tolovkite (IrSbS) [P213] (wavelength: 405, thickness: 500, diameter: 20, bias: 1.2, gap: HSE06, bands: semilocal) was studied in AMSET (on r²SCAN's bands), where its electron mobility (μe) in the PD equals 33.5 cm² V⁻¹ s⁻¹ and its photodiode hole mobility μh equals 164.8 cm² V⁻¹ s⁻¹. Within AMSET (on r²SCAN's bands), triclinic PaBi3Ca2Sr2O12 [P1] (wavelength: 580, thickness: 600, diameter: 10, bias: 0.5, gap: HSE06, bands: semilocal) is found to have an electron mobility (μe) in the PD of 47.6 cm² V⁻¹ s⁻¹ and a photodiode hole mobility μh of 13.6 cm² V⁻¹ s⁻¹.